DFT results

DFT-PBEsol run on YPt2GaGe in P4/nmm, no. 129 finished: mean atomic volume = 18.0 Å^3/atom
vdW-DF2 run on Sc2HfN2 in R-3m, no. 166, Y at the Sc position (Y(Sc)), 1 in 14 finished: density of states within about 0.4 eV of the Fermi energy = 0.592 states/eV per atom
DFT-PBEsol run on CuSbSnS4 in Imma, no. 74, neutral H in an interstitial position (H(i)), 28-atom cell, from the pure elements finished: defect formation energy = 0.30 eV
DFT-r2SCAN run on LuPtAl in Pnma, no. 62, Zr at the Lu position (Zr(Lu)), 1 in 8 finished: density of states within about 0.4 eV of the Fermi energy = 0.473 states/eV per atom